[HSE06+D3] hausmannite (trimanganese tetroxide) (remark: D3 may have made this false): highest Γ phonon frequency (with NAC) = 732 cm⁻¹
[r2SCAN+rVV10] spinel ZnFe2O4 (Fd-3m) (remark: with HSE06's ε∞): highest Γ phonon frequency (with NAC) = 663 cm⁻¹
[r2SCAN+D3] GdFeO3 (gadolinium orthoferrite) (Pnma, No. 62) (remark: with HSE06's ε∞): highest Γ phonon frequency (with NAC) = 673 cm⁻¹
[r2SCAN0] cubic lead difluoride: highest Γ phonon frequency (with NAC) = 337 cm⁻¹, zone-centre longitudinal optic mode frequency = 337 cm⁻¹; vs experiment: zone-centre LO phonon 338 cm⁻¹ (fluorite, 298 K)